Calculated properties

We ran HSE on an indium atom occupying a silicon lattice site (In$_{\mathrm{Si}}$) (next to 3 C) in Ge$_{2}$SiC [Pm] (1 of 6 replaced) and found that its substitution energy is 0.58 eV.

When an indium atom occupying a cadmium lattice site (In$_{\mathrm{Cd}}$) in CdZn$_{3}$Te$_{4}$ [R3m] (1 of 4 replaced) is calculated with HSE (remark: doubtful: it includes the strain energy of another functional's geometry), the substitution energy is 1.33 eV.